Simulation summary

r2SCAN meta-GGA predicts that an O atom (bonded to 4 Zn; 3.96 Å from the defect) at an O vacancy (charge 0; the missing O was bonded to 1 In and 3 Zn; nearest metals Zn at 1.6 Å, Zn at 1.8 Å, In at 1.9 Å, Zn at 3.1 Å and Zn at 3.2 Å) in amorphous ternary oxide containing indium and zinc in a mole ratio of 1 to 3 (remark: such values missed their lab check; a learned potential made the glass; it may ionize in a larger cell) has a ¹⁷O quadrupolar coupling constant C_Q of 2.09 MHz and an asymmetry parameter of the nuclear quadrupole interaction of 0.49.
DD-r2SCAN gives P$_{C}$-B$_{C}$ in 4H-carborundum [No. 186] (ground-state configuration in each charge state) (remark: not checked against measurements) a lowest principal value of the force dipole tensor at defect charge q = +1, Fermi level at the top of the valence band (positive when it dilates the crystal) of 16.3 eV, an intermediate principal double-force moment of the defect (elastic dipole, positive = expansive), charge +1, Fermi level at the top of the valence band of 24.7 eV and an elastic dipole tensor, max. principal value (q = +1, E$_{F}$ at VBM, > 0 for expansion) of 29.0 eV.
r2SCAN meta-GGA predicts that V$_{Ge}$-F$_{O}$ in α-quartz germanium(IV) oxide [No. 152] (ground-state configuration in each charge state) (remark: the supercell may bias an open shell's anisotropy; not checked against measurements) has a strain derivative of the formation energy in charge state 0 under tensile biaxial strain in the (001) plane of 75 meV/%, a strain derivative of the defect formation energy for uniaxial stress along [100] (tensile strain positive), charge state 0, minimum over defect orientations of -23 meV/% and a highest slope of formation energy vs. tensile strain among defect orientations, uniaxial stress along [100], charge 0 of 108 meV/%.
ωB97M-V//ωB97X-D3(BJ) predicts that gaseous Ta(NEt2)3 (name: tris(diethylamido)tantalum) has an energy of the optimised cation relative to the vertically ionised molecule of -0.27 eV.
r2SCAN+rVV10 gives the reaction O-H* + MoOCl4 → O-MoOCl3* + HCl at a full inhibitor layer of (dimethylamino)trimethylsilane (bound by SiMe3(NMe2) + H* → SiC3H9* + C2H7N; 2.8 per nm²) on amorphous SiO$_{2}$ with 4.1 OH/nm² (1.45 nm² periodic slab model) (remark: not checked against measurements; one patch of a glass that a learned potential made; the slab has a lower form) an apparent barrier (transition state vs. separated reactants) of 1.74 eV, a surface reaction barrier starting from the adsorbed state of 2.24 eV, a transition-state destabilization by the inhibitor (positive if raised), inhibited minus uninhibited surface at their respective best sites of 2.18 eV, an E(adsorbed products) − E(separated reactants) of 0.54 eV and an overall reaction energy, separated reactants to separated products of 0.84 eV.
r2SCAN+rVV10 gives NMe3 adsorbed on Si0.5Ge0.5(100)-(2×1), with one H on each dimer atom (molecularly adsorbed at 0.82 per nm²) (remark: not checked against measurements; one random arrangement of the alloy) an adsorption energy, defined as E(adsorbate/surface) − E(surface) − E(free adsorbate) of -0.29 eV.
RPBE predicts that the silicon adatom on a (101)-oriented, Si-terminated surface of MnP-structure NiSi (as-cleaved surface cell kept, top atoms shifted to the lowest minimum found) (remark: the same calculation in r2SCAN missed its lab check on pure metals' adatoms; a lower path may exist; this form of the face wouldn't be stable in equilibrium) has an energy barrier to migration at right angles to [010] of 0.80 eV.
PBEsol on HSE06 geometries gives S on Si's site next to a vacancy of Si in diamond cubic Si [Fd-3m] (charge -1, spin 1/2, about Cs symmetry, nucleus: Si with 4 Si at 2.37 to 2.43 Å, 2.43 Å from the atom with the most spin, mean of 2 alike) (remark: not a gapped ground state in this method; sensitive to the k-mesh) a Voronoi atomic spin population ρ of 0.030 electrons.
r2SCAN meta-GGA gives Ir$_{Al}$ in corundum (aluminum(III) oxide) (total magnetic moment 1 μB for q = -3 and 0 μB for q = -4) (remark: one charge is never the lowest (negative U); an unsure charge correction; this method missed its lab check) a (−3/−4) thermodynamic transition level above the valence band edge of 5.60 eV and a (−3/−4) thermodynamic transition level below the conduction band edge of 1.55 eV.
rev-vdW-DF2 gives an ordered monolayer of the thiol C10H5F17S (R-SH → RS* + H*, R = 1H,1H,2H,2H-perfluorodecyl, H* on a surface anion) on bare wurtzite ZnO(10-10) (packing density 1.99 molecules/nm², 1 per supercell) (remark: this kind of calculation missed its lab check; such tilts were far too large) a tail-group tilt (from surface normal) of 62 deg.
RPBE+D4 gives the Cu(111)/double-layer graphene coincidence interface containing S (one solute atom per 0.66 nm², matched at 12:13 surface cells, rotated by 16.1°, graphene strained by -1.5% and -1.5%) (remark: the same calculation in r2SCAN missed its lab check; an idealized interface, with no sites tried inside the graphene) a free-surface minus interface segregation energy per solute atom (Rice-Wang, negative = embrittling), with the solute on the Cu fracture surface of -0.47 eV.
ωB97M-V//ωB97X-D3(BJ) gives the gas-phase dissociative ionization e⁻ + PH(NMe2) → P(NMe2)⁺ + H + 2 e⁻ (remark: not checked against measurements) a thermochemical onset at 0 K of 9.97 eV.
HSE06 hybrid DFT gives Cl on O's site in amorphous In-Ga-Zn oxide (In:Ga:Zn = 1:4:1) (at an O site originally bonded to Ga at 1.91 Å, Zn at 1.92 Å, In at 2.44 Å, Fermi level at the conduction band minimum, against ½Cl2 and ½O2) (remark: a learned potential made the glass; not checked against measurements; one site in one model; includes a lasting rearrangement of the glass) a formation energy in charge state -1 of 3.50 eV.
r2SCAN + harmonic transition-state theory predicts that the •Ga≡As3 defect near the HfO$_{2}$/GaAs(110) interface (1.0 Å into the GaAs from interface 1, the upper (110) face of GaAs against HfO2, total charge 0, reaction: Ga• + H2 → Ga-H + H) (remark: one path at one site in one model; the H2 is bound to the site; the released atom ends up bonded, not free; only H's modes are counted; no tunnelling; not checked against measurements) has a hydrogen/deuterium rate ratio of the forward reaction at 125 °C of 3.1 and a hydrogen/deuterium rate ratio of the forward reaction at 400 °C of 2.2.
transition-state theory on r2SCAN+rVV10 gives the reaction SiMe3(NMe2) → C5H14NSi* + H* (by C-H scission; SiMe3(NMe2) = (dimethylamino)trimethylsilane) on bare (110) face of tungsten (10 Pa gas pressure, 1.13 nm² cell) (remark: this method missed its lab check on sticking probabilities; assumes that the H is carried off) a base-10 logarithm of the per-site net rate in s⁻¹ at 150 °C, assuming no competing reactions of 4.4, a base-10 logarithm of the per-site net rate in s⁻¹ at 250 °C, assuming no competing reactions of 4.3, a base-10 logarithm of the per-site net rate in s⁻¹ at 350 °C, assuming no competing reactions of 4.3 and a base-10 logarithm of the per-site net rate in s⁻¹ at 450 °C, assuming no competing reactions of 4.2.
RPBE//rev-vdW-DF2 predicts that the bond scission of adsorbed CHNH that gives CNH* and H* on ruthenium (10-15) has a forward activation barrier from the adsorbed reactant of 0.14 eV.
ωB97M-V/SMD//B3LYP-D4 gives the aqueous Si(OH)$_{2}$F-OSi(OH)$_{3}$ + HF + H$_{3}$O⁺ reaction (Si–O cleavage, SiO$_{2}$ cluster model) (associative route in 1 M pre-associated etchant with 3 extra explicit solvent waters) (remark: this method missed its lab check) a ΔG$_{RC}$ relative to isolated reactants (T = 25 °C) of 24.9 kJ/mol, a Gibbs free energy of the first transition state (Si-F bond formation and H transfer) relative to the separated reactants at 25 °C of 39.5 kJ/mol, a relative Gibbs energy of intermediate 1 (adduct, 25 °C, separated reactants = 0) of 28.8 kJ/mol, a ΔG of TS2 vs. separated reactants (H transfer, 25 °C) of 30.9 kJ/mol, a free energy of intermediate 2 (an adduct) with respect to the isolated reactants at 25 °C of 28.1 kJ/mol and a Gibbs free energy of TS3 (Si-O bond cleavage) relative to the separated reactants at 25 °C of 33.3 kJ/mol.
LDA on r2SCAN geometries gives slip by 1/2[110] on (001) in TaC [Fm-3m] (remark: not checked against measurements) an unstable stacking fault energy γ$_{usf}$ with relaxation only normal to the slip plane of 2642 mJ/m².
HSE06 on r2SCAN geometries predicts that an O atom (bonded to 1 In, 1 Ga and 1 Zn at 1.87 to 2.11 Å) in a-InGaZnO$_{4}$ (low density, 5.24 g/cc) (pristine structure from quench run 4) (remark: such values missed their lab check; a learned potential made the glass) has a ¹⁷O quadrupolar coupling constant C_Q of 4.56 MHz.
ωB97X-D3(BJ) gives the gas-phase oxidative addition Mo(CH2CHCH2)Cp(CO) + NH3 → MoH(CH2CHCH2)(NH2)Cp(CO) a Hirshfeld charge at the Mo center of the product of 0.51 e.
LDA on r2SCAN+rVV10 geometries predicts that a slab model of the orthorhombic Pca21 ZrO$_{2}$ (011) surface (free-standing, 8 cation layers) (polar axis c, in-plane lattice relaxed, with areas as cut, with 1 × (OH⁻ added on the positive face and H⁺ added on the negative face) per 38 Å² cell) (remark: not checked against measurements; rough, as the bare film leaves this phase) has an adsorption energy ΔE$_{ads}$ of H$_{2}$O on the bare slab, normalized per pair of surface charges added (negative if stabilizing) of 0.197 eV.
harmonic transition-state theory on optB88-vdW//rev-vdW-DF2 gives the reaction Rh(EtCp)(CO)* → Rh(CO)* + (EtCp)* on Rh(111) (remark: the same calculation in rev-vdW-DF2 missed its lab check on barriers; DFT didn't follow the whole path) a log10 of the forward rate constant in s⁻¹ at 200 °C of 6.5, a log10 of the forward rate constant in s⁻¹ at 300 °C of 7.6, a log10 of the forward rate constant in s⁻¹ at 400 °C of 8.4 and a log10 of the backward rate constant in site⁻¹ s⁻¹ at 300 °C and unit coverages of 8.1.
HSE06 hybrid DFT predicts that monoclinic P21/c ZrO$_{2}$ co-doped with Y (12.5%) and W (6.25%) on the cation sublattice (σ = 0, single SQS configuration, Zr$_{26}$Y$_{4}$W$_{2}$O$_{64}$) (remark: not checked against measurements) has a calculated E$_{g}$ (counting any defect levels) of 3.96 eV.
r2SCAN meta-GGA predicts that an O atom (bonded to 2 In and 1 Zn; 3.30 Å from the defect) at interstitial H (charge +1; as a hydroxyl; nearest metals In at 2.6 Å, Zn at 2.6 Å, In at 2.6 Å, In at 2.6 Å and In at 2.7 Å) in amorphous InGaZnO_x (In/Ga/Zn molar ratio 5/1/3) (remark: such values missed their lab check; a learned potential made the glass) has a ¹⁷O quadrupolar coupling constant C_Q of 4.08 MHz and an asymmetry parameter of the nuclear quadrupole interaction of 0.75.
ωB97X-D3(BJ) predicts that the gas-phase reaction NH3 + SiF(OSiH3)3 → HF + Si(NH2)(OSiH3)3 (second reactant: a molecular model of a fluoride; surface modeled: silica) has an entropy of activation at 298 K and 1 bar (singlet pathway, from separated reactants) of -169.2 J/(mol K) and a change in zero-point energy on going from the free reactants to the singlet transition state of 10.8 kJ/mol.
r2SCAN meta-GGA predicts that carbon [No. 227] (one-dimensional strain normal to (100), laterally clamped) (remark: past the first instability in r2SCAN) has a σ$_{true}$ (tension, ε = 33%) of 227.0 GPa, a σ$_{true}$ (tension, ε = 36%) of 234.2 GPa, a σ$_{true}$ (tension, ε = 39%) of 235.1 GPa, a σ$_{true}$ (tension, ε = 42%) of 232.5 GPa and a σ$_{true}$ (tension, ε = 45%) of 225.3 GPa.
RPBE//r2SCAN+rVV10 gives SiH3(NSi2H6) adsorbed on clean TiN(100) (1.16 nm² periodic slab model) (remark: not checked against measurements) an adsorption energy for molecular (undissociated) adsorption, negative if favorable of 0.19 eV.
r2SCAN meta-GGA gives a germanium substitutional on cerium in ceria (ceric oxide) a r$_{min}$(Ge–O), charge state q = +4 of 1.86 Å, a Δr(Ge) from the lattice site, q = +4 of 0.75 Å, a r$_{min}$(Ge–O), charge state q = +3 of 1.80 Å, a Δr(Ge) from the lattice site, q = +3 of 0.74 Å, a r$_{min}$(Ge–O), charge state q = +2 of 1.82 Å and a Δr(Ge) from the lattice site, q = +2 of 0.61 Å.
r2SCAN+rVV10 predicts that the reaction N-H* + ZrCp(NMe2)3 → N-Zr(C5H5)(NMe2)2* + HNMe2 (first ligand exchange) on AlN(10-10) with NH$_{2}$ on every surface Al and H on every surface N, one per atom (0.93 nm² simulation cell) has a Bader net atomic charge on the reacting H atom, transition state of 0.46 e and a Bader net atomic charge on the reacting Zr atom, transition state of 2.35 e.
PBEsol + dilute-defect thermodynamics with r2SCAN vibrations gives Al vacancy in Al3Ni [Pnma] (site of multiplicity 8 and symmetry 1) (remark: the same calculation in r2SCAN missed its lab check on diffusion in compounds) a log10 c$_{eq}$ (per lattice site) at 400 °C, stoichiometric composition of -11.2, a log₁₀ of the thermal-equilibrium defect concentration per lattice site at 400 °C for an 0.2 at.% Al excess of -12.7 and a log₁₀ of the thermal-equilibrium defect concentration per lattice site at 400 °C for an 0.2 at.% Ni excess of -10.0.
ωB97M-V//ωB97X-D3(BJ) gives the prereaction complex for Al(CH$_{3}$)$_{3}$(g) + HOSiH$_{2}$OSiH$_{2}$OH(g) → Al(OSiH$_{2}$OSiH$_{2}$OH)(CH$_{3}$)$_{2}$(g) + CH$_{4}$(g) (singlet; second reactant: a molecular model of a pair of neighbouring silanols; surface modeled: silica) (remark: not checked against measurements) a ΔH(298 K) relative to separated reactants of -78.9 kJ/mol.
optB88-vdW on rev-vdW-DF2 geometries gives an ordered monolayer of the thiol C18H38S (R-SH → RS* + ½ H2, R = octadecyl) on bare Pt(111) (remark: not checked against measurements; a small difference, which magnifies errors) a reaction energy per additional molecule as coverage goes from 3.75 to 4.28 nm⁻² (negative if favourable) of -3.0 eV and a reaction energy per additional molecule as coverage goes from 4.28 to 5.00 nm⁻² (negative if favourable) of -2.3 eV.